DFT results

| Compound | System | Functional | e²Qq/h of ³³S [MHz] | N↑ − N↓ in the atom's Voronoi cell [electrons] |
|---|---|---|---|---|
| diamond cubic Si | S–Ge defect pair (S<sub>Si</sub>–Ge<sub>Si</sub>), charge +1, spin 1/2, about C3v symmetry, nucleus: S with 3 Si at 2.34 Å, part of the defect, 2.87 Å from the atom with the most spin | r2SCAN on HSE06 geometries | 14.7 | 0.052 |